oxygen interstitial defect in a-In-Ga-O, In/Ga = 3/1, site relaxing to a peroxide at q = 0, d(O–Ga) = 2.04 Å and d(O–In) = 2.14 Å on the first O, d(O–In) = 2.16, 2.32, 2.40 Å on the second; HSE06 (relaxed in HSE06) (remark: a learned potential made the glass; not checked against measurements, and a related check on crystals missed; one site in one model); U_eff -1.09 eV
missing O atom near the interface of amorphous Al2O3 with amorphous SiO2, site in the amorphous SiO2 film, 3.1 Å off interface 1, CN = 2 (Si); TASK (remark: one site in one model; includes a wider rearrangement of the stack; the same calculation in HSE06 missed its lab check); spacing of the (q/q−1) and (q+1/q) charge transition levels, U_eff = ε(q/q−1) − ε(q+1/q), at q = +1 -1.41 eV
Ge•(Si₂Ge) dangling bond near the relaxed Si0.25Ge0.75(001)/SiO2 boundary, 0.9 angstroms inside the Si0.25Ge0.75 from interface 1; hybrid DFT (HSE06) (remark: one site in one model; this method failed its lab check on Si and SiC); spacing of the (q/q−1) and (q+1/q) charge transition levels, U_eff = ε(q/q−1) − ε(q+1/q), at q = 0 0.65 eV
interstitial O in amorphous In-Ga-Zn-O with an In:Ga:Zn atomic ratio of 2:3:1, site with a peroxide configuration at q = 0, one O bonded to two In (2.10, 2.13 Å), the other to Ga (1.91 Å) and In (2.33 Å); HISS (remark: a learned potential made the glass; not checked against measurements, and a related check on crystals missed; a single hole may be bound too weakly; one site in one model; a lower form of another sort isn't counted); U_eff -1.34 eV
interstitial H near the interface in model 2 of a-SiO2 on a-InGaZnO4, 4.0 Å from interface 2 in a-SiO2, bonded to 1 O for q = +1 and to 1 Si for q = -1; HISS (remark: one site in one model; its depth differs with its charge; the same calculation in HSE06 missed its lab check); spacing of the (q/q−1) and (q+1/q) charge transition levels, U_eff = ε(q/q−1) − ε(q+1/q), at q = 0 -3.03 eV
nitrogen incorporated in place of oxygen in an amorphous oxide of In, Ga and Zn in the atomic ratio 3:2:1, where the host O had one 2.01 Å bond to Zn and two bonds to In of 2.04 and 2.10 Å; DD-PBE0 (remark: a learned potential made the glass; not checked against measurements, and a related check on crystals missed; a single hole may be bound too weakly; one site in one model); U_eff -0.35 eV
N on O's site in amorphous In-Ga-Zn oxide (In:Ga:Zn = 4:1:1), mean over sites; hybrid DFT (HSE06) (remark: a learned potential made the glass; not checked against measurements, and a related check on crystals missed; a single hole may be bound too weakly); U_eff 0.08 eV
nitrogen incorporated in place of oxygen in an amorphous oxide of In, Ga and Zn in the atomic ratio 2:1:2, where the host O had one 1.82 Å bond to Ga and three bonds to In of 2.17, 2.27 and 2.31 Å; hybrid DFT (HSE06) (remark: a learned potential made the glass; not checked against measurements, and a related check on crystals missed; a single hole may be bound too weakly; one site in one model); U_eff -0.38 eV
interstitial O in amorphous In-Ga-Zn-O with an In:Ga:Zn atomic ratio of 2:1:1, at a site where it rests at charge 0 as a peroxide ion, with O bonded to In at 2.25 Å, In at 2.30 Å, In at 2.63 Å, and O bonded to In at 2.18 Å, In at 2.29 Å, In at 2.30 Å; DD-PBE0 (remark: a learned potential made the glass; not checked against measurements, and a related check on crystals missed; a single hole may be bound too weakly; one site in one model; includes a lasting rearrangement of the glass); U_eff -1.24 eV
interstitial H near the interface of pseudomorphic Al0.25Ga0.75N on GaN(0001), 5.2 Å into the Al0.25Ga0.75N from interface 2, the N face, (000-1), of GaN against Al0.25Ga0.75N, bonded to 1 Ga + 1 N at charge +1, bonded to 3 Ga at charge -1; HISS (remark: one site in one model; the same calculation in HSE06 missed its lab check); spacing of the (q/q−1) and (q+1/q) charge transition levels, U_eff = ε(q/q−1) − ε(q+1/q), at q = 0 -1.91 eV
interstitial O in amorphous In-Ga oxide (In:Ga = 1:1), at a site where it rests at charge 0 as a peroxide ion, with O bonded to Ga at 1.92 Å, In at 2.27 Å, and O bonded to Ga at 1.91 Å, Ga at 2.05 Å; HSE06 (relaxed in HSE06) (remark: a learned potential made the glass; not checked against measurements, and a related check on crystals missed; one site in one model); U_eff -0.93 eV
an O vacancy near the interface of Al2O3 on Al0.25Ga0.75N(0001), 1.7 Å into the amorphous Al2O3 from interface 2, the N face, (000-1), of Al0.25Ga0.75N against Al2O3, at a site bonded to 3 Al; HISS (remark: one site in one model; the defect moves or rebonds away from this site; a lower structure may be missing; the same calculation in HSE06 missed its lab check); spacing of the (q/q−1) and (q+1/q) charge transition levels, U_eff = ε(q/q−1) − ε(q+1/q), at q = +1 -0.85 eV